Simulation summary

Within SG4, Sc-site Y (Y(Sc)) (next to 3 Se and 3 Te) in Sc3Se2Te2 (P-1, no. 2) (1-in-12 replacement) is found to have a density of states within about 0.4 eV of the Fermi level of 0.361 states/eV per atom.
Within PBEsol, S-site Br (Br(S)) in C4FeHgN4S4 (I-4, no. 82) (1-in-8 replacement) is found to have a density of states within about 0.4 eV of the Fermi level of 0.203 states/eV per atom, a spin polarisation near the Fermi level of -95.92 %, a net spin moment of the cell of 7 μB and a largest spin moment on one atom of 2.885 μB.
Within r2SCAN+SOC, a neutral W-on-Mo antisite in TaW2Mo (Imm2) (36-atom cell) is found to have a density of states within about 0.4 eV of the Fermi level of 0.387 states/eV per atom.
Mg-site Li (Li(Mg)) in Ag6BiMg (P-6m2, no. 187) (1-in-6 replacement) was studied in r2SCAN+SOC, where its density of states within about 0.4 eV of the Fermi level equals 0.300 states/eV per atom.
Within PBEsol, HfTiSn (P-62m) is found to have a density of states within about 0.4 eV of the Fermi level of 0.692 states/eV per atom.
Ta2W5 (C2/m) was studied in r2SCAN+SOC, where its density of states within about 0.4 eV of the Fermi level equals 0.402 states/eV per atom.
A neutral Ga vacancy in La4GaSb (C2/c) (24-atom cell) was studied in mBEEF, where its density of states within about 0.4 eV of the Fermi level equals 1.138 states/eV per atom.
Within HSE06, AuPd (C2/m, no. 12) is found to have a density of states within about 0.4 eV of the Fermi level of 0.466 states/eV per atom.